Computed values

| Compound | System | Functional | Remark | ¹⁷O quadrupolar coupling constant C_Q [MHz] |
|---|---|---|---|---|
| amorphous InGaZnO4 (a-InGaZnO4) | O atom (bonded to 1 In, 1 Ga and 2 Zn at 1.97 to 2.21 Å), no defects, quench #6 | HSE06 on r2SCAN geometries | such values missed their lab check; a learned potential made the glass | 1.48 |